Calculated properties

SiO<sub>2</sub>(101) (α-cristobalite, 4.9 single silanols/nm²), band of the bend of OH bonded to Si (one mode per cell) at the reacting site after the step O-H* + Ir(EtCp)(cod) → O-Ir(cod)* + EtCpH (cod = 1,5-cyclooctadiene), A<sub>cell</sub> = 1.6 nm² / PBEsol (remark: such values missed their lab check in r2SCAN+rVV10; another conformer than in r2SCAN+rVV10; the product may have lower forms) / harmonic frequency 1070 cm-1